Simulation summary

formula  system  functional  remark  shortest O-Zr bond length between adsorbate and surface [Å]  shortest Ti-F bond length between adsorbate and surface [Å]  largest adsorption-induced change in Ti-O bond length [Å]  largest adsorption-induced change in C-O bond length [Å]  largest-magnitude change in C-C bond length on adsorption (signed) [Å]
Ti(OiPr)4 adsorbed on fluorinated monoclinic ZrO2(-111), with 18.0 F per nm²  not dissociated, surface concentration 0.56E14 cm-2  r2SCAN+rVV10  the surface is metastable, as it has a lower form; a bond of the surface opens  2.12  2.05  0.215  0.055  -0.012